According to HSE06 hybrid DFT, the (100) surface of Zn6S5Te [C2] (17.4 Å film) has a surface energy of 0.45 J/m2.
At the r2SCAN meta-GGA level, the (110) facet of FeAs<sub>4</sub> [C2/m] (10.5 Å film) shows a surface energy of 1.37 J/m2.